Simulation summary

Crystal & Space group & Theory & Result \\
\hline
In$_{2}$Al$_{3}$AsSb$_{4}$ & Cm, No. 8 & PBEsol+D3(BJ) & hole mass (harmonic mean over directions) 0.102 m_e \\
HgCu$_{8}$ & I4/mmm, No. 139 & SevenNet-l3i5 (machine-learned potential) & bulk modulus 128 GPa \\